First-principles data

diffusion of the Si vacancy in bulk B20 CoSi by rev-vdW-DF2 (remark: the same calculation in r2SCAN missed its lab check; not relaxed in its magnetic state) -> migration activation energy 0.88 eV
wz-GaN:Ca,Hf with 16.7% Ca and 16.7% Hf as percentages of all cation sites, no applied stress, one quasirandom Ga$_{32}$Ca$_{8}$Hf$_{8}$N$_{48}$ supercell, lowest-energy route found for polarity inversion of 48 f.u., path unconstrained by HSE06 on r²SCAN+rVV10 geometries (remark: not checked against measurements) -> polarization reversal barrier 62.5 meV per formula unit
formation of [Cu(C$_{3}$H$_{2}$O$_{4}$)(H$_{2}$O)$_{2}$]⁻ from [Cu(H$_{2}$O)$_{4}$]⁺ and C$_{3}$H$_{2}$O$_{4}$²⁻ in aqueous solution with release of 2 H$_{2}$O, ligand, in any protonation state: malonate by ωB97M-V/SMD//B3LYP-D4 with 12 explicit outer waters (remark: this method missed its lab check; the method's mean absolute error on like measurements is 1.8 log units) -> base-10 logarithm of the binding constant K at 25 °C 3.4, ΔG° of reaction at 25 °C -19.5 kJ mol⁻¹
4H-SiC, Mo$_{Si}$, 4H, Si(k) site, q = +2, defect concentration 1×10²⁰ cm⁻³, free-carrier scattering neglected, directionally averaged by r²SCAN + T-matrix and Boltzmann transport (remark: this method missed its lab check on dopants that give free carriers; the defect's scattering is probably a little low) -> lattice thermal conductivity κ$_{L}$ at room temperature including only the force-constant perturbation of the defect 280 W m⁻¹ K⁻¹
corundum (Al$_{2}$O$_{3}$), S$_{O}$, spin magnetic moments of 0 and 1 μB in charge states +4 and +3, respectively by HISS (remark: it has rearranged away from the named sites; one charge is never the lowest (negative U); an unsure charge correction; this method missed its lab check) -> (4+/3+) transition level above the valence band 4.37 eV, (4+/3+) transition level below the conduction band 5.07 eV
gaseous YO, name: yttrium monoxide by ωB97M-V without VV10//ωB97X-D3(BJ) -> molecular dipole moment 4.53 D
amorphous SiO$_{2}$ slab terminated with OH at an areal density of 4.1 nm⁻², etch step (*O)3SiF + COF2(g) → (*O)2SiF2 + *OCOF (COF2 breaking the Si-O back bond), reacting Si: initial d(Si-F) = 1.58 Å, d(Si-O) = 1.60, 1.61, 1.63 Å, 1.63 Å bond broken, 1.45 nm² supercell by RPBE//r²SCAN+rVV10 (remark: r2SCAN+rVV10 missed its lab check on barriers; one patch of a glass that a learned potential made; one site of one small amorphous model; the reference surface relaxed to a lower form; the surface is metastable, as it has a lower form) -> ΔE‡ relative to the adsorbed reactants 2.03 eV, energy of the transition state with respect to the infinitely separated reactants 2.23 eV, reverse barrier 3.42 eV, overall activation barrier ΔE‡ (largest uphill difference between any state and a subsequent one) 2.23 eV
bond scission in COH* to give OH* and a carbon adatom on the Ru/Si-terminated (110) facet of RuSi in its CsCl-type phase by harmonic transition-state theory on optB88-vdW//rev-vdW-DF2 (remark: the same calculation in rev-vdW-DF2 missed its lab check on barriers; the surface itself rearranges) -> base-10 logarithm of the forward reaction rate constant in s⁻¹ at 200 °C 3.4, base-10 logarithm of the forward reaction rate constant in s⁻¹ at 300 °C 5.1, base-10 logarithm of the forward reaction rate constant in s⁻¹ at 400 °C 6.2
amorphous In-Zn oxide (In:Zn = 1:5), O atom (neighbours Zn at 1.84 Å (which has 3 O), Zn at 1.96 Å (4 O), Zn at 1.99 Å (3 O), Zn at 2.03 Å (4 O); 1.88 Å from the defect) at an O vacancy (charge 0; the missing O was bonded to 1 In and 4 Zn; nearest metals Zn at 1.7 Å, Zn at 1.7 Å, In at 2.3 Å, Zn at 2.3 Å and Zn at 2.4 Å) by LAK ΔSCF on r²SCAN geometries (remark: not checked against measurements; a learned potential made the glass; it may ionize in a larger cell) -> O 1s chemical shift in binding energy, referenced to the average of all O sites in the defect-free film 0.13 eV
initially bare Al(111), after adsorbing 4.8 N per nm², removal of one surface atom as Al(g), 0.83 nm² cell by rev-vdW-DF2//r²SCAN+rVV10 (remark: not checked against measurements; a rebuilt layer, which a real surface needn't reach; an upper bound) -> E$_{rem}$, lowest value among the sites found, any ligands sourced from the surface 3.95 eV
HfSi$_{2}$ (Cmcm), decohesion between adjacent (010) planes, C49 structure, axes c < a < b, cut between atomic planes 1.55 Å apart, with Si outermost on both sides by r2SCAN meta-GGA (remark: not checked against measurements) -> relaxed W$_{sep}$ (1×1 cell, total for the two surfaces) 3.70 J/m², rigid W$_{sep}$ (both faces together, unrelaxed) 3.82 J/m², maximum traction under rigid separation 28.8 GPa, crack opening at the maximum of the traction–separation curve 0.6 Å, rigid W$_{sep}$ per broken bond 0.53 eV
the gas-phase dissociative ionization e⁻ + Ir(MeCp)(CO) → Ir(CO)⁺ + MeCp + 2 e⁻ by ωB97M-V//ωB97X-D3(BJ) (remark: not checked against measurements; a ground state's spin is unsure) -> thermochemical threshold at 0 K 11.57 eV
the reaction NH3* → NH2* + H* on Mo(110) precovered with 2.3 (Cp) per nm², 1.75 nm² cell by RPBE//rev-vdW-DF2 (remark: not checked against measurements) -> reaction energy with each species adsorbed separately -0.84 eV
the reaction NH2N* → NH2* + N* on Ir(111) by harmonic transition-state theory on rev-vdW-DF2 (remark: this method missed its lab check on barriers) -> base-10 logarithm of the forward reaction rate constant in s⁻¹ at 200 °C 7.0, base-10 logarithm of the forward reaction rate constant in s⁻¹ at 300 °C 8.0, base-10 logarithm of the forward reaction rate constant in s⁻¹ at 400 °C 8.7, base-10 logarithm of the per-site reverse rate constant in s⁻¹ at 300 °C and unit coverages -0.8
the gas-phase dissociation SH(NEtMe) → S(NEtMe) + H by B2GP-PLYP-D3(BJ)//ωB97X-D3(BJ) (remark: not checked against measurements) -> bond dissociation energy at 0 K 2.79 eV
reaction Me-amd* → CH3NC(CH2)NCH3* + H* on Ru(10-11), Me-amd: N,N'-dimethylacetamidinate by harmonic transition-state theory on rev-vdW-DF2 (remark: this method missed its lab check on barriers) -> base-10 logarithm of the forward reaction rate constant in s⁻¹ at 200 °C 7.6, base-10 logarithm of the forward reaction rate constant in s⁻¹ at 300 °C 8.5, base-10 logarithm of the forward reaction rate constant in s⁻¹ at 400 °C 9.2, base-10 logarithm of the per-site reverse rate constant in s⁻¹ at 300 °C and unit coverages 6.0
electron-impact cracking of WF$_{4}$Cl$_{2}$ gas to WF$_{3}$Cl$_{2}$⁺ + F + 2e⁻ by B2GP-PLYP-D3(BJ)//ωB97X-D3(BJ) (remark: not checked against measurements) -> thermochemical threshold at 0 K 13.06 eV
monoclinic HfO2(010) between TiN(001) electrodes with 3.7 more O per nm², added Al atom (bonded to 5 O at 1.80 to 1.98 Å; 3.3 Å into the monoclinic HfO2(010) from the electrode's outer plane) at Al on Hf's site (3.3 Å into the monoclinic HfO2(010) from the electrode's outer plane) in a stack by PBEsol ΔSCF on r²SCAN geometries (remark: atoms' shifts narrowly missed their lab check; one small model of the interface; the oxide's binding energies are probably too high) -> Al 2p binding energy relative to the Fermi level, calibrated to one measured line 74.76 eV
reaction chain-C6* → 2 CCC* on Si-terminated tetragonal MoSi2(112), chain-C6: a chain of bare carbon atoms by harmonic transition-state theory on RPBE//rev-vdW-DF2 (remark: the surface itself rearranges) -> base-10 logarithm of the per-site reverse rate constant in s⁻¹ at 300 °C and unit coverages -8.1
Ga$_{2}$O$_{3}$ in the amorphous phase, O atom (bonded to 3 Ga; 2.72 Å from the defect) at an O vacancy (charge 0; the missing O was bonded to 3 Ga; nearest metals Ga at 1.1 Å, Ga at 1.7 Å, Ga at 2.6 Å, Ga at 3.1 Å and Ga at 3.5 Å) by HSE06 on r²SCAN geometries (remark: such values missed their lab check; a learned potential made the glass) -> C_Q(¹⁷O) 6.82 MHz
Si, Li$_{i}$, chemical potentials referenced to the elemental phases by HSE06 hybrid DFT (remark: a lower state may be missing; not checked against measurements) -> formation energy with the Fermi level at midgap -0.01 eV, q minimizing the formation energy E$_{f}$(q) at E$_{F}$ = E$_{g}$/2 above the VBM 1 e, formation energy E$_{f}$ of the defect with charge +1 for a Fermi level at the top of the valence band -0.58 eV
Mn-for-Al substitution at the Σ5 (310)[001] symmetric tilt grain boundary in IrAl of CsCl type, most open Al substitutional site, solute coverage 1/0.85 nm⁻² by r2SCAN meta-GGA (remark: not checked against measurements) -> energy of the segregated solute minus that of the solute on a substitutional site in bulk IrAl -0.06 eV
H atom transfer from adsorbed SiH$_{3}$OCH$_{3}$ to the Si-terminated TaSi$_{2}$(10-12) surface, leaving SiH$_{2}$OCH$_{3}$* by harmonic transition-state theory on optB88-vdW//rev-vdW-DF2 (remark: the same calculation in rev-vdW-DF2 missed its lab check on barriers) -> base-10 logarithm of the forward reaction rate constant in s⁻¹ at 200 °C 10.5, base-10 logarithm of the forward reaction rate constant in s⁻¹ at 300 °C 10.8, base-10 logarithm of the forward reaction rate constant in s⁻¹ at 400 °C 11.0, log10 of the reactive sticking coefficient at 300 °C 0.0
cluster of 5 Au atoms on the clean β-Mo$_{2}$N(001) surface, minimum-energy configuration found, non-reacted with the surface by DFT (PBEsol) (remark: the same calculation in r2SCAN+rVV10 missed its lab check) -> energy gain per atom on clustering of isolated adatoms (positive if clustering is favorable) 0.02 eV, single-atom removal energy, referenced to an isolated adatom on the surface 0.48 eV, excess energy per atom relative to the bulk metal -0.26 eV, per-atom atomisation energy of the adsorbed cluster into gas-phase atoms, leaving the clean slab 3.99 eV, fragmentation energy, N → 3 + 2 atoms, both fragments adsorbed 2.49 eV